{"compound": "double perovskite Sr₂NiWO₆", "space_group": "I4/m, No. 87", "system": "(1 0 0) surface, 11.2 Å film", "method": "DFT-PBE", "remark": "not the ground state", "net moment [μB/atom]": 0.20}
{"compound": "BaMnGe", "space_group": "P4/nmm, No. 129", "system": "(1 0 0) surface, 3.9 Å film", "method": "DFT (LDA)", "remark": "doubtful: this method may have relaxed the cell to another structure than the given one", "net moment [μB/atom]": 0.81}